Simulation summary

Task: estimate the r2SCAN+rVV10 result for As substituting for Ge (As_Ge) (site 3 of 3) in Ge3 Si8 Sn3 (No. 160) (on 1 of 9 sublattice sites).
Answer: calculated gap between the highest occupied and lowest unoccupied levels 0.000 eV

Task: estimate the r2SCAN+rVV10 result for a neutral O vacancy (V_O) in O6 Pb1 Ru2 (No. 162) (27 atoms per supercell).
Answer: calculated gap between the highest occupied and lowest unoccupied levels 0.000 eV

Q: What does WC give for Ag1 Cl6 Co1 Rb2 (No. 225)?
A: The calculated gap between the highest occupied and lowest unoccupied levels is 0.133 eV.

Task: estimate the DFT-LDA result for Pt substituting for Rh (Pt_Rh) in Bi1 Rh1 Se1 (No. 198) (on 1 of 8 sublattice sites).
Answer: calculated gap between the highest occupied and lowest unoccupied levels 0.000 eV